Formula; Symmetry; Theory; Result
monoclinic Mn₅Al; C2/m, no. 12; r²SCAN; "mean Bader basin volume (Mn) 14.6 Å³; mean Bader basin volume (Al) 13.3 Å³"
orthorhombic La₃Ag₃Al₈; Immm, no. 71; r²SCAN; "electrons per atom (filled shells, Al 3p) 2.2; band centre from the Fermi level (filled shells, Al 3p) -2.90 eV"
HfVSi2O7; C2; HSE; sizes of the largest moments within atomic spheres (V) 2.28 μB
trigonal Fe₄Rh₂Pd₃; P-3m1, no. 164; r²SCAN; "interband ε2 (3 eV) 18; interband ε2 (5 eV) 6.3"
monoclinic Rb₃CeP₂S₈; P2₁, no. 4; r²SCAN+rVV10; volume 27 Å³ per atom
C16H16N4O4; P-1; r²SCAN+rVV10; "electron mass (at 2° from a) 1.3 m_e; electron mass (at 3° from the normal to the ab plane) 16 m_e; electron mass (at 13° from the normal to the ac plane) 29 m_e"
tetragonal Mn₈Co; I4/mmm, no. 139; r²SCAN; magnetic moment 0.0 μB per atom
Ba3Eu2Si2N6; C2/c; HSE; theoretical band gap 1.1 eV